{"compound": "Au2 Ni1 Pd3 Ta2", "space_group": "C222", "method": "DFT-PBEsol", "V/N [Å³ per atom]": 15.1}
{"compound": "L12 TaRh3", "system": "Mn at the Ta position, 1-in-8 replacement", "method": "DFT-HSE06", "near-Fermi-level density of states (DOS, window half-width ≈ 0.4 eV) [states/eV per atom]": 0.405, "spin polarisation of the electronic states near the Fermi level [%]": 5.41, "net spin magnetization integrated over the cell [Bohr magnetons]": 4.544, "largest local magnetic moment (spin contribution) [Bohr magnetons]": 4.401}
{"compound": "CsRbAuCl", "space_group": "R3m", "system": "(11-20) surface, 9.6 Å film", "method": "DFT-HSE06", "ionization potential (IP) [eV]": 4.73}
{"compound": "Ga2 O1 Sc6", "space_group": "Fm-3m", "system": "neutral Sc on the Ga site, 36-atom simulation cell", "method": "DFT (LDA)", "near-Fermi-level density of states (DOS, window half-width ≈ 0.4 eV) [states/eV per atom]": 0.976}
{"compound": "Hf2 S4 Se2 Zr1", "space_group": "P3m1", "system": "neutral Hf interstitial, supercell size: 36 atoms, reference: pure elements", "method": "MACE-MPA-0+D3(BJ) (machine-learned potential)", "formation energy [eV]": -2.47}
{"compound": "double perovskite Sr2CoNbO6", "space_group": "Fm-3m", "system": "Hf at the Nb position, 1-in-4 replacement", "method": "OFR2", "remark": "doubtful: the cell isn't fully relaxed", "net spin magnetization integrated over the cell [Bohr magnetons]": 1, "largest local magnetic moment (spin contribution) [Bohr magnetons]": 0.234}
{"compound": "ZrTi2In5", "space_group": "I4/mmm", "system": "(100) surface, 4.3 Å film", "method": "DFT-PBEsol", "near-Fermi-level density of states (DOS, window half-width ≈ 0.2 eV) [states/eV per atom]": 1.428}
{"compound": "Ag1 Pt6 W1", "space_group": "P4/mmm", "system": "Li at the Ag position, 1-in-4 replacement", "method": "DFT-r2SCAN", "near-Fermi-level density of states (DOS, window half-width ≈ 0.4 eV) [states/eV per atom]": 0.626}
{"compound": "Au1 Ba1 Sb1 Se3", "space_group": "P21/m", "method": "DFT-r2SCAN", "lattice parameter a [Å]": 8.549, "length of lattice vector b [Å]": 4.104, "c lattice constant [Å]": 10.15, "ρ [g cm⁻³]": 6.857, "avg. NN distance r_NN [Å]": 2.753, "interaxial angle β in the conventional cell [°]": 109.5}
{"compound": "Ni2 Si2 Ti1", "space_group": "P4/nmm", "method": "DFT-PBEsol", "computed energy band gap [eV]": 0.00}
{"compound": "Ge3 Ir2 Ti3", "space_group": "P-62m", "system": "Al at the Ge position, 1-in-9 replacement", "method": "DFT-r2SCAN", "near-Fermi-level density of states (DOS, window half-width ≈ 0.4 eV) [states/eV per atom]": 0.582}
{"compound": "spinel nickel germanate", "system": "Rh at the Ge position, 1-in-4 replacement", "method": "DFT-r2SCAN", "lattice parameter a [Å]": 8.252, "mean dopant-site bond length (CN = 4) [Å]": 1.945, "relative change in mean atomic volume [%]": 1.087}
{"compound": "Al1 O6 Sc1 Y2(010)", "space_group": "P21/c", "system": "11.1 Å thick film", "method": "DFT-HSE06", "avg. NN distance r_NN [Å]": 1.975, "slab thickness between the outermost nuclei [Å]": 10.09, "minimum atomic pair distance r_min [Å]": 1.807}
{"compound": "N1 Ti3 Zn3", "space_group": "Fd-3m", "method": "MS-PBEl", "near-Fermi-level density of states (DOS, window half-width ≈ 0.4 eV) [states/eV per atom]": 0.690}
{"compound": "VInF3", "space_group": "C2/m", "method": "DFT-HSE06", "computed energy band gap [eV]": 0.00}
{"compound": "Li4Si2TeSe4S", "space_group": "Cm", "method": "PBE0-1/3", "computed energy band gap [eV]": 4.20}
{"compound": "Ru3CoNi2Al6", "space_group": "I4/mmm", "system": "neutral Al-on-Ru antisite (site 2 of 2), 24-atom cell, from the pure elements", "method": "DFT-HSE06", "remark": "doubtful: it includes the strain energy of another functional's geometry", "formation energy [eV]": 2.89}
{"compound": "Co3 Cu1 Ta1 Ti1", "space_group": "R3m", "system": "Hf at the Ti position, 1-in-4 replacement", "method": "DFT-r2SCAN", "substitutional energy [eV]": -0.13}
{"compound": "Hf2 Pt1 S3 Se3", "space_group": "Cm", "system": "atomically thin sheet, layer number N = 1", "method": "r2SCAN+rVV10", "formation energy from the elements [eV atom⁻¹]": -1.16}
{"compound": "Co3 Cu6 Ti2 Zr1", "space_group": "Fmmm", "method": "SevenNet-l3i5 (machine-learned potential)", "formation energy from the elements [eV atom⁻¹]": -0.15}
{"compound": "Cd1 Pb1 S2", "space_group": "C2/m", "method": "DFT-HSE06", "V/N [Å³ per atom]": 23.5}
{"compound": "Al2 Ir1 Sc1(001)", "space_group": "Cmcm", "system": "14.0 Å thick film", "method": "DFT-r2SCAN", "near-Fermi-level density of states (DOS, window half-width ≈ 0.2 eV) [states/eV per atom]": 0.510}
{"compound": "C1 Si8 Sn1", "space_group": "R3m", "method": "SCAN+rVV10", "remark": "doubtful", "near-Fermi-level density of states (DOS, window half-width ≈ 0.2 eV) [states/eV per atom]": 0.108}
{"compound": "Nb6Ru7", "space_group": "R-3m", "system": "(10-11) surface, 13.1 Å film", "method": "DFT-PBEsol", "surface energy per unit area [J/m2]": 2.74}